First-principles data

crystal	space group	system	functional	remark	result
α-cristobalite SiO₂(101) surface with 4.9 single silanol groups per nm²	-	C atom (in C12H29HfN3; bonded to 2 H, N and C; one of 5 alike) of the adsorbed product of the step O-Hf(NEt2)3* + H → O-Hf(NEt2)2(NEtCHMe)* + H2 (earlier: Hf(NEt2)4 binds at O-H and loses NEt2 as HNEt2), coverage = 0.61/nm2	r2SCAN ΔSCF on r2SCAN+rVV10 geometries	not checked against measurements; the product may have lower forms	core-level C 1s binding-energy shift (relative to C bonded to 2 H, N and C in gaseous Hf(NEt2)4, a mean over 8 such atoms) 0.05 eV; initial-state part of the C 1s shift (relative to C bonded to 2 H, N and C in gaseous Hf(NEt2)4, a mean over 8 such atoms) 0.49 eV; final-state (screening) part of the C 1s shift (relative to C bonded to 2 H, N and C in gaseous Hf(NEt2)4, a mean over 8 such atoms) -0.44 eV
sinoite (Si₂N₂O)	-	Si monovacancy, ground-state structure at each charge state q	HSE06	a doubtful state; the supercell may bias an open shell's anisotropy; not checked against measurements	algebraically smallest eigenvalue of Pij, the elastic dipole tensor, in the +1 charge state with EF at the valence-band edge (positive if the crystal expands) -26.9 eV; intermediate principal value of the force dipole tensor (elastic dipole, positive for dilation of the crystal) in the +1 charge state, EF at the valence band top -7.9 eV; highest principal component of the elastic dipole tensor, P_max (charge state +1, Fermi level at the valence band maximum, positive for expansion of the host) 9.3 eV
AlH(CH₃)₂(ad) → Al(CH₃)₂(ad) + H(ad) on Al/Co-terminated CoAl(110) precovered with CH₃ at 6.6 × 10¹⁴ cm⁻²	-	0.91 nm² of surface per periodic cell	harmonic transition-state theory on optB88-vdW//rev-vdW-DF2	the same calculation in rev-vdW-DF2 missed its lab check on clean surfaces' barriers	log10(reaction probability per collision from the gas) at 300 °C, site blocking by the layer ignored 0.0
NbSi₂	P6₂22, no. 180	B bound to the Si vacancy, 7 Si and 5 Nb around B, counting Si vacancy formation relative to pure Si, B chemical potential set by its α-rhombohedral phase	r2SCAN+rVV10 on rescaled r2SCAN geometries	not checked against measurements	solution energy without ZPE correction 1.68 eV
chlorinated rutile TiO2(110), with 2.6 terminal Cl and 2.6 bridging Cl per nm²	-	O atom (bonded to C, and to Ti of the surface) of intact adsorbed HCOOH, coverage = 0.87/nm2	r2SCAN on r2SCAN+rVV10 geometries	-	ground-state Bader charge of O -1.24 e; Q_Bader of O (final state, incl. core-hole charge) -0.73 e; Bader electrons gained by the adsorbate upon core-hole creation (overestimates the charge transfer) 0.23
non-crystalline In-Zn oxide of metal composition In:Zn = 1:1	-	In atom (bonded to 6 O; 3.82 Å from the defect) at an O vacancy holding two H (charge +2; as one H on metal and a hydroxyl; the missing O was bonded to 2 In and 2 Zn; nearest metals Zn at 1.9 Å, In at 2.1 Å, Zn at 2.6 Å, In at 3.0 Å and In at 3.6 Å)	HSE06 on r2SCAN geometries	such values missed their lab check, which had only other elements; a learned potential made the glass; the sign means little, as η is near 1	¹¹⁵In quadrupolar coupling constant C_Q 153 MHz
amorphous In-Ga-Zn-O (In:Ga:Zn = 2:1:1)	-	In atom (neighbours O at 2.14, 2.16, 2.16, 2.18 and 2.20 Å; H at 1.92 Å; nearest metal Zn at 2.86 Å; 1.92 Å from the defect) at an O vacancy holding one H (charge +1; as H on metal; the missing O was bonded to 3 In and 1 Zn; nearest metals In at 2.0 Å, Zn at 2.0 Å, In at 2.3 Å, In at 2.4 Å and Ga at 3.2 Å)	r2SCAN	not checked against measurements; a learned potential made the glass; without the cell's charged background, about 0.2 eV higher per unit of positive charge; with the core hole its sign may differ	In 1s binding energy shift in the initial-state approximation, relative to the In mean in the pristine film -0.11 eV; In 1s binding energy shift without final-state effects, relative to the same atom in the absence of the defect 0.52 eV
hydrolysis of the Si–O bond of SiH₃-OH in aqueous solution	-	associative reaction in pure water with 3 more waters included explicitly	ωB97M-V/SMD//B3LYP-D4	this method missed its lab check	contribution of the gas-phase electronic energy to Δ‡G at T = 25 °C 75.6 kJ/mol; implicit-solvent correction to the activation free energy at 25 °C -26.9 kJ/mol; ZPE correction to the activation free energy at 25 °C 5.6 kJ/mol; thermal enthalpy term in the activation free energy at 25 °C -3.9 kJ/mol; −TΔ‡S (25 °C) 44.2 kJ/mol